## GeRuTe (P21/c)
r2SCAN meta-GGA results
rms displacement u_rms of Te along [100] at T = 298 K: 0.066 angstrom
rms vibrational amplitude of Te in the b direction at 298 K: 0.062 angstrom
rms displacement of Te along c at 298 K: 0.060 angstrom

## Ti₄SiN₂ (No. 63)
r2SCAN meta-GGA results
RMS Fermi speed: 0.29 ×10⁶ m/s
electron–phonon coupling-weighted log-average phonon energy ħω_log: 31 meV
Allen–Dynes root-mean-square phonon frequency ω2: 39 meV
EPC constant λ × second moment of the phonon energy ⟨ω²⟩: 600 meV²
λ-weighted median phonon energy: 30 meV
maximum phonon energy: 74 meV

## InS (No. 194)
r2SCAN+rVV10 results
specific heat cv at 298 K: 0.313 J/g·K

## Cu₂ScO₄ (No. 15)
r2SCAN meta-GGA results
per-axis rms displacement of Cu atoms from equilibrium at 298 K: 0.064 angstrom
per-axis rms displacement of Sc atoms from equilibrium at 298 K: 0.067 angstrom
per-axis rms displacement of O atoms from equilibrium at 298 K: 0.073 angstrom

## Co₃MnO₈ (No. 166), temp. 300 K
r2SCAN+U+rVV10 results
median heat-carrier speed in the least thermally conductive direction: 1.4 km s⁻¹
κ-weighted median phonon lifetime for transport along the least conductive direction: 28 ps

## ZnN₄H₈Cl₂ (No. 12)
r2SCAN+rVV10 results
average self-force constant of Zn: 117 N/m
average self-force constant of N: 770 N/m
average self-force constant of H: 271 N/m
average self-force constant of Cl: 47 N/m

## MgHg₃Se₄ (No. 215), electron carriers
HSE06 + spin-orbit coupling results
thermoelectric power (TEP) at 600 K with doping of 1e+18 per cubic centimetre: -255 μV K⁻¹
thermoelectric power (TEP) at 600 K with doping of 1e+19 per cubic centimetre: -103 μV K⁻¹

## Sr₃Ge₂B₆O₁₆ (No. 2)
r2SCAN meta-GGA results
theoretical band gap: 5.37 eV

## Ca3Ga3TaSi2O14 (P321), electrons
r2SCAN + spin-orbit coupling results
peak τ-scaled power factor σS²/τ at room temperature: 5.6 ×10¹⁰ W/(m K² s)
peak τ-scaled power factor σS²/τ at 600 K: 13 ×10¹⁰ W/(m K² s)
peak τ-scaled power factor σS²/τ at 900 K: 17 ×10¹⁰ W/(m K² s)

## AgAsTeO₆ (No. 163), temp. 600 K
r2SCAN meta-GGA results
frequency below which phonons contribute 50% of κL in 100 nm grains: 160 cm-1
frequency below which phonons contribute 90% of κL in 100 nm grains: 375 cm-1

## CaAu2Si2 (I4/mmm)
PBEsol + spin-orbit coupling results
RMS Fermi speed: 0.88 ×10⁶ m/s
electron–phonon coupling-weighted log-average phonon energy ħω_log: 12 meV
Allen–Dynes root-mean-square phonon frequency ω2: 20 meV
EPC constant λ × second moment of the phonon energy ⟨ω²⟩: 160 meV²
λ-weighted median phonon energy: 8.2 meV
maximum phonon energy: 56 meV

## SrCaZnN₂ (No. 107)
r2SCAN meta-GGA results
rms displacement of Sr along c at 298 K: 0.084 angstrom
rms thermal displacement of Sr atoms normal to the c axis at 298 K: 0.077 angstrom
rms displacement of Ca along c at 298 K: 0.082 angstrom
rms thermal displacement of Ca atoms normal to the c axis at 298 K: 0.098 angstrom
rms displacement of Zn along c at 298 K: 0.075 angstrom
rms thermal displacement of Zn atoms normal to the c axis at 298 K: 0.094 angstrom